Computed values

Compound; Case; Method; Remark; Result
hydroxylated monoclinic ZrO2(-111) surface (4.5 bridging OH/nm²); "surface Zr atom (bonded to H and 6 O; 1.3 Å below the adsorbate-free surface's top heavy atom) beside the adsorbed product of the step O-Zr(C5H5)(NMe2)2* → O-ZrH(C5H5)(NMe2)* + MeN=CH2 (earlier: ZrCp(NMe2)3 binds at O-H and loses NMe2 as HNMe2), at a coverage of 0.75/nm²"; HSE06 ΔSCF on r2SCAN+rVV10 geometries; "its lab check passed, but had no case like this; the product may have lower forms; less sure for a transition metal in a compound"; core-level Zr 3d5/2 binding-energy shift (relative to the substrate's own line) 0.03 eV
hydroxylated monoclinic HfO2(-111), with 2.3 terminal OH, 2.3 bridging OH and 2.3 H2O per nm²; "Zr atom (in C9H17N2Zr; bonded to 2 N and 5 C, and to 2 O of the surface) of the adsorbed product of the step O-H* + ZrCp(NMe2)3 → O-Zr(C5H5)(NMe2)2* + HNMe2, coverage 0.76 per nm²"; HSE06 ΔSCF on r2SCAN+rVV10 geometries; "not checked against measurements; the product may have lower forms; less sure for a transition metal in a compound"; core-level Zr 3d5/2 binding-energy shift (relative to Zr bonded to 3 N and 5 C in gaseous ZrCp(NMe2)3) 0.04 eV
hydroxylated alpha-phase Al2O3 (0001) with 15.3 × 10¹⁴ bridging OH groups per cm²; "Zr atom (in ClZr; bonded to Cl, and to 3 O of the surface) of the adsorbed product of the step O-H* + (O)2ZrCl2* → (O)3ZrCl* + HCl (earlier: ZrCl4 binds at O-H and loses Cl as HCl, then the grafted group loses Cl as HCl to another O-H), at a coverage of 0.73/nm²"; HSE06 ΔSCF on r2SCAN+rVV10 geometries; "not checked against measurements; the product may have lower forms; less sure for a transition metal in a compound"; core-level Zr 3d5/2 binding-energy shift (relative to Zr bonded to 4 Cl in gaseous ZrCl4) -3.87 eV
bare NiSi(010), in the setting Pnma, whose b is the shortest axis; Zr atom (bonded to 4 N, and to Ni and Si of the surface) of intact adsorbed Zr(NMe2)4, coverage 0.44 per nm²; r2SCAN ΔSCF on r2SCAN+rVV10 geometries; "not checked against measurements; the thin slab distorts; the surface is metastable, as it has a lower form; partly dissociated, with a bond stretched by over 18%; less sure for a transition metal in a compound"; "core-level Zr 3d5/2 binding-energy shift (relative to Zr bonded to 4 N in gaseous Zr(NMe2)4, after adding the adsorbate-free surface's work function) 0.08 eV; initial-state part of the Zr 3d5/2 shift (relative to Zr bonded to 4 N in gaseous Zr(NMe2)4, after adding the adsorbate-free surface's work function) 2.67 eV; final-state (screening) part of the Zr 3d5/2 shift (relative to Zr bonded to 4 N in gaseous Zr(NMe2)4, after adding the adsorbate-free surface's work function) -2.59 eV"